First-principles data

DD-PBE0 on HSE06 geometries gives the $\mathrm{O_{i}}$-$\mathrm{O_{i}}$ complex in monoclinic zirconium oxide (charge +1, spin 1/2, about C1 symmetry, nucleus: Zr with 8 O at 2.10 to 2.28 Å, 2.22 Å from the atom with the most spin) (remark: the isotropic part is numerically unsure by about 3 MHz; the isotropic part lacks core polarization) an isotropic ⁹¹Zr hyperfine coupling a of 7.91 MHz.

DD-PBE0 on HSE06 geometries predicts that the $\mathrm{V_{O}}$-$\mathrm{N_{O}}$ complex in monoclinic hafnium zirconate (space group Pc) (polar orthorhombic phase, Hf and Zr in alternate (001) planes, charge 0, spin 1/2, on the O site with 1 Hf and 2 Zr at a mean 2.11 Å and the O site with 2 Hf and 2 Zr at a mean 2.19 Å, about C1 symmetry, nucleus: Zr with 6 O at 2.10 to 2.22 Å, with the most spin) (remark: the isotropic part is numerically unsure by about 3 MHz; the isotropic part lacks core polarization) has an isotropic ⁹¹Zr hyperfine coupling a of -139 MHz.